Calculated properties

Task: estimate the DFT (LDA) result for a neutral As-on-P antisite (site 1 of 2) in Al3BP2As2 (R3m) (32-atom cell, from the pure elements) (remark: doubtful: it includes the strain energy of another functional's geometry).
Answer: formation energy 0.35 eV

Task: estimate the PET-MAD-S 1.6 (machine-learned potential) result for Ga substituting for Ge in Ti5Ge3 (P-31m) (1 in 18).
Answer: substitution energy 0.62 eV

Task: estimate the r²SCAN+SOC result for CaZnSn (001) (Pnma) (thickness t = 7.9 Å).
Answer: work function φ 2.52 eV

Task: estimate the DFT-r2SCAN result for BaSrAgBi (F4̄3m) (remark: doubtful: the gap is so narrow that the bands may be inverted).
Answer: directional harmonic mean hole mass ⟨1/mh*⟩⁻¹ 0.186 m₀

Task: estimate the r²SCAN+rVV10 result for TiMo₃S₂Se₆ (P3m1).
Answer: density of electronic states g(E) within roughly 0.4 eV on either side of the Fermi level 0.124 states/eV per atom

Q: What does DFT-PBEsol give for a substitutional manganese impurity at the copper site in Ti₃Cu₂O (P4₁32) (substituted fraction x = 1/8)?
A: The density of electronic states g(E) within roughly 0.4 eV on either side of the Fermi level is 0.928 states/eV per atom, the spin polarization near the Fermi level is 0.06 %, the total spin magnetic moment of the cell is 0.913 Bohr magnetons and the largest local spin magnetic moment μ_spin is 1.869 Bohr magnetons.

Q: What does DFT-r2SCAN give for a substitutional tantalum impurity at the scandium site in YScPd (P31m) (substituted fraction x = 1/9)?
A: The substitution energy is 1.36 eV.

Task: estimate the DFT-HSE06 result for ordered SrS₀.₂Se₀.₈ (100) (I4/mmm) (thickness t = 8.7 Å).
Answer: nearest-neighbor distance averaged over all atoms 2.984 Å, slab thickness between the outermost nuclei 6.773 Å and minimum nearest-neighbour distance 2.896 Å

Q: What does DFT-PBEsol give for a substitutional silicon impurity at the carbon site (site 1 of 2) in Hf₄NbC₂N₃ (Cm) (substituted fraction x = 1/6)?
A: The density of electronic states g(E) within roughly 0.4 eV on either side of the Fermi level is 0.297 states/eV per atom.

Q: What does DFT-r2SCAN give for Bi substituting for Fe in L12 FePd3 (Pm-3m) (1 in 8) (remark: doubtful)?
A: The substitution energy is -0.07 eV.

Q: What does r²SCAN+rVV10 give for Mn₂Fe₄MgZnN₂ (I4/mmm)?
A: The heat of formation is -0.17 eV atom⁻¹.

Q: What does DFT-r2SCAN give for ordered ScTe₀.₅Se₀.₅ (112̄0) (P6₃/mmc) (thickness t = 5.8 Å)?
A: The work function φ is 3.19 eV.